Calculated properties

crystal, symmetry, system, theory, result
HfTi5N5, C2/m, "Zr substituting for Ti (site 1 of 3), 10% Zr", r2SCAN, DOS near EF (about ±0.4 eV) 0.454 states/eV per atom
WFe4Zn, "F-43m, cubic", -, HSE06, DOS near EF (about ±0.4 eV) 0.416 states/eV per atom; spin polarization P close to the Fermi level 5.38 %; largest atomic spin magnetic moment 2.753 μ_B
Mg13Co, "C2/m, monoclinic", "V(Mg)× (site 1 of 5), supercell of 28 atoms", PBEsol, DOS near EF (about ±0.4 eV) 0.455 states/eV per atom
Ti2Sn2S5Se3, "Cm, monoclinic", "N(S) (site 3 of 4), 1 of 10 replaced", PBEsol, DOS near EF (about ±0.4 eV) 0.283 states/eV per atom
SnPt3Se8, P-3m1, "P substituting for Se (site 1 of 4), 1 in 32", LDA, DOS near EF (about ±0.4 eV) 0.193 states/eV per atom
Au2CuIn2Sn, "R3m, rhombohedral", -, BEEF-vdW, DOS near EF (about ±0.4 eV) 0.359 states/eV per atom
NbRu2Ni, "P4/mmm, tetragonal", -, optPBE-vdW, DOS near EF (about ±0.4 eV) 0.853 states/eV per atom
Ag2GaGeTe4, I-4, "neutral Ge-on-Ag antisite (site 1 of 2), 32-atom cell", r2SCAN, DOS near EF (about ±0.4 eV) 0.322 states/eV per atom
TaNbMo2P4, "P3m1, trigonal", "Cl(P) (site 3 of 8), doped with 4.17% chlorine", HSE06, DOS near EF (about ±0.4 eV) 0.366 states/eV per atom
Nb3Te, "Pm-3n, cubic", "I(Te), 1 of 8 replaced", TM, DOS near EF (about ±0.4 eV) 0.551 states/eV per atom
L12 Pt3In, Pm-3m, "Bi substituting for Pt, 8.33% Bi", HSE06, DOS near EF (about ±0.4 eV) 0.243 states/eV per atom
Nb5Ru3, "P4/mmm, tetragonal", "Nb(Ru)× (site 2 of 2), supercell of 32 atoms", vdW-DF3-opt2, DOS near EF (about ±0.4 eV) 1.005 states/eV per atom